Calculated properties

When TiCoAgAl [I-4m2] is calculated with RPA@r²SCAN, the formation energy is 0.00 eV per atom.

We ran HSE06 hybrid DFT on MgCdSn2Sb4 [I-4] and found that its formation energy is -0.16 eV per atom.

When SrScS2 [Imma] (C2/m ordering) is calculated with DFT (PBEsol), the formation energy is -1.97 eV per atom.

We ran r2SCAN meta-GGA on Al4N3P [R3m] and found that its formation energy is -1.16 eV per atom.

We ran SCAN on Fr2KAlCl6 [Fm-3m] and found that its formation energy is -2.13 eV per atom.

We ran DFT (PBEsol) on LiRuO3 [P2_1/m] and found that its formation energy is -1.29 eV per atom.

When EuCoRh4P2 [Immm] is calculated with r2SCAN meta-GGA, the formation energy is -0.75 eV per atom.

We ran HSE06+D3(BJ) on Ni5AlSe2 [I4/mmm] (remark: doubtful: it includes the strain energy of another functional's geometry) and found that its formation energy is -0.44 eV per atom.